| Crystal | Space group | Functional | Calculated bandgap difference (lowest direct − fundamental, DD-RSH-CAM) [eV] |
|---|---|---|---|
| PbCd(BO3)2 | #148 | DD-RSH-CAM with spin-orbit coupling | 0.51 |